DFT results

| compound | space group | functional | result |
|---|---|---|---|
| SrRhCuSb2 | P4/nmm | r²SCAN | average volume per atom 22 Å³/atom |
| C16H13BrOS | Cc | r2SCAN+rVV10 | me* along c 3.7 m0; electron effective mass me* along the b direction 4.2 m0 |
| Ta6MnSn2 | P-62m | r²SCAN | main component Vzz of the EFG tensor at Mn 4.68 ×10²¹ V/m²; EFG asymmetry parameter η at the Mn site 0.00; absolute value of the nuclear quadrupole coupling constant of manganese 37.3 MHz; position of the highest-frequency peak in the manganese NQR spectrum 11.2 MHz; main component Vzz of the EFG tensor at Sn 10.1 ×10²¹ V/m²; EFG asymmetry parameter η at the Sn site 0.00 |
| Y3Pd4As4 | Immm | r²SCAN | interband imaginary permittivity ε″ at 0.5 eV 31; interband imaginary permittivity ε″ at 0.75 eV 22; interband imaginary permittivity ε″ at 1 eV 18; interband imaginary permittivity ε″ at 1.25 eV 16; interband imaginary permittivity ε″ at 1.5 eV 12; interband imaginary permittivity ε″ at 2 eV 13 |